Simulation summary

transition-state theory on r2SCAN+rVV10 (no better than guessing on published processes) run on bare Ru(0001) versus amorphous Si₃N₄ with 4.3 NH₂ and 4.3 NH per nm², initial uptake of bis(ethylcyclopentadienyl)ruthenium after the inhibitor benzotriazole (100 Pa; a full layer wherever it stays), P_prec = 10 Pa (remark: this method missed its lab check on sticking probabilities; first steps on ideal surfaces, not a film's selectivity; one patch of a glass that a learned potential made; the slab has a lower form; this approach missed its lab check on selectivity; uptake on Ru(0001) may be too high; uptake on Si3N4 may be too low) finished: base-10 logarithm of the uptake rate on Ru(0001) relative to Si₃N₄ at 150 °C = 74.2, base-10 logarithm of the uptake rate on Ru(0001) relative to Si₃N₄ at 250 °C = 61.1, base-10 logarithm of the uptake rate on Ru(0001) relative to Si₃N₄ at 350 °C = 52.1